| Crystal | Space group | Functional | Volume [Å³ per atom] |
|---|---|---|---|
| orthorhombic Ca3MgAg5La3 | No. 44 | PET-OMAD-S (machine-learned potential) | 26.4 |